First-principles data

formula; symmetry; system; theory; result; lab value
monoclinic TiMo3N4; P2/m, monoclinic; -; DFT-PBEsol; formation enthalpy -0.94 eV atom⁻¹; -
ice VIII (H2O); -; -0.5% biaxial strain in the (001) plane; PBE+D3(BJ); "cell length a 4.676 Å; unit-cell parameter c 6.779 Å; calculated density 1.614 g/cm3; mean nearest-neighbour distance 0.991 Å; (001) out-of-plane strain 0.167 %"; unstrained H2O (ice VIII, I41/amd): a = 4.8, c = 6.99 Å (110 K), density = 1.5 g/cm³ (98 K, quenched, metastable at 1 atm, X-ray diffraction)
2H-GaSb; -; +1% biaxial strain in the (0001) plane; DFT-PBEsol; atomic volume 29.0 Å^3/atom; -
rhombohedral CuGaC2O6; R-3, rhombohedral; -; DFT-PBE; theoretical direct band gap 0.697 eV; -